Computed values

Sc2FeAl4Si2 (I4/mmm) | r2SCAN + SOC | μ$_{orb}$ of Fe (spins ∥ [110]): 0.030 μB | μ$_{orb}$ of Fe (spins ∥ [1 $\bar{1}$ 0]): 0.029 μB
NiRh3Pt12 (P4/mmm) | r2SCAN + SOC | nickel orbital moment m$_{orb}$ for S ∥ c: 0.025 μB | μ$_{orb}$ of Ni (spins ∥ [110]): -0.013 μB
Sc2MnAg (P4/mmm) | r2SCAN + SOC | scandium orbital moment m$_{orb}$ for S ∥ c: 0.003 μB | manganese orbital moment m$_{orb}$ for S ∥ c: 0.013 μB | Sc orbital moment for magnetization along the a axis: -0.002 μB | Mn orbital moment for magnetization along the a axis: 0.011 μB
ZrMn$_{2}$Al$_{5}$ (I4/mmm, tetragonal) | r2SCAN + SOC | manganese orbital moment m$_{orb}$ for S ∥ c: 0.019 μB | Mn orbital moment for magnetization along the a axis: 0.020 μB
La$_{2}$CoNi$_{3}$ (R$\bar{3}$m, rhombohedral) | r2SCAN + SOC | lanthanum orbital moment m$_{orb}$ for S ∥ c: 0.000 μB | nickel orbital moment m$_{orb}$ for S ∥ c: 0.012 μB | cobalt orbital moment m$_{orb}$ for S ∥ c: 0.064 μB | μ$_{orb}$ of La (spins ∥ [120]): -0.006 μB | μ$_{orb}$ of Ni (spins ∥ [120]): 0.015 μB | μ$_{orb}$ of Co (spins ∥ [120]): 0.068 μB
VNi$_{2}$Pt (I$\bar{4}$m2, tetragonal) | r2SCAN + SOC | vanadium orbital moment m$_{orb}$ for S ∥ c: 0.009 μB
LaCo$_{2}$GaN (Cmcm, orthorhombic) | r2SCAN + SOC | m$_{orb}$(La) for M ∥ [1 −0.24 0]: -0.006 μB | m$_{orb}$(Co) for M ∥ [1 −0.24 0]: 0.075 μB
V3MoMn2 (P4/mmm) | r2SCAN + SOC | manganese orbital moment m$_{orb}$ for S ∥ c: 0.011 μB | Mn orbital moment for magnetization along the a axis: 0.010 μB
MnNi$_{15}$Sn$_{4}$ (P4/mmm, tetragonal) | r2SCAN + SOC | manganese orbital moment m$_{orb}$ for S ∥ c: 0.014 μB | Mn orbital moment for magnetization along the a axis: 0.016 μB
CrAs (P63/mmc) | r2SCAN + SOC | chromium orbital moment m$_{orb}$ for S ∥ c: -0.006 μB | Cr orbital moment for magnetization along the a axis: -0.004 μB
CaFeInO$_{4}$ (Cmcm, orthorhombic) | r2SCAN + SOC | m$_{orb}$(Fe) for M ∥ [0 1 0.03]: 0.016 μB | Fe orbital moment for magnetization along the a axis: 0.014 μB
ScMn$_{2}$Pd$_{9}$ (P4/mmm, tetragonal) | r2SCAN + SOC | manganese orbital moment m$_{orb}$ for S ∥ c: 0.013 μB | Mn orbital moment for magnetization along the a axis: 0.012 μB
MoPd$_{6}$Al (P4/mmm, tetragonal) | r2SCAN + SOC | molybdenum orbital moment m$_{orb}$ for S ∥ c: -0.014 μB | Mo orbital moment for magnetization along the a axis: -0.025 μB
RaMn$_{2}$O(PO$_{4}$)$_{2}$ (C2, monoclinic) | r2SCAN + SOC | orbital magnetic moment of manganese with spins along the b axis: -0.014 μB | m$_{orb}$(Mn) for M ∥ [1 0 −0.39]: -0.008 μB
Fe$_{2}$CoPt$_{6}$ (Fmmm, orthorhombic) | r2SCAN + SOC | iron orbital moment m$_{orb}$ for S ∥ c: 0.057 μB | cobalt orbital moment m$_{orb}$ for S ∥ c: 0.024 μB | Fe orbital moment for magnetization along the a axis: 0.057 μB | Co orbital moment for magnetization along the a axis: 0.027 μB
MnPd$_{12}$Sn$_{3}$ (P4/mmm, tetragonal) | r2SCAN + SOC | manganese orbital moment m$_{orb}$ for S ∥ c: 0.014 μB | Mn orbital moment for magnetization along the a axis: 0.015 μB
Fe$_{4}$Co (C2/m, monoclinic) | r2SCAN + SOC | μ$_{orb}$ of Co (spins ∥ [302]): 0.076 μB
LaFe$_{2}$B$_{6}$ (Immm, orthorhombic) | r2SCAN + SOC | m$_{orb}$(Fe) for M ∥ [0 1 −0.42]: 0.027 μB | Fe orbital moment for magnetization along the a axis: 0.034 μB
Fe$_{2}$Al$_{3}$ (I4/mmm, tetragonal) | r2SCAN + SOC | μ$_{orb}$ of Fe (spins ∥ [1 $\bar{1}$ 0]): 0.049 μB | iron orbital moment m$_{orb}$ for S ∥ c: 0.041 μB
Ba$_{2}$MnPtO$_{6}$ (P$\bar{3}$m1, trigonal) | r2SCAN + SOC | manganese orbital moment m$_{orb}$ for S ∥ c: 0.000 μB
Cu$_{3}$CoS$_{4}$ (I$\bar{4}$2m, tetragonal) | r2SCAN + SOC | sulfur orbital moment m$_{orb}$ for S ∥ c: -0.002 μB | S orbital moment for magnetization along the a axis: -0.003 μB
Mn2Zn6Al (Fmmm) | r2SCAN + SOC | orbital magnetic moment of manganese with spins along the b axis: 0.009 μB | Mn orbital moment for magnetization along the a axis: 0.010 μB
TaMnB$_{2}$ (Pnma, orthorhombic) | r2SCAN + SOC | tantalum orbital moment m$_{orb}$ for S ∥ c: -0.025 μB | Mn orbital moment for magnetization along the a axis: 0.029 μB
MnPt2Zn2 (Cmmm) | r2SCAN + SOC | Mn orbital moment for magnetization along the a axis: 0.031 μB | orbital magnetic moment of manganese with spins along the b axis: 0.030 μB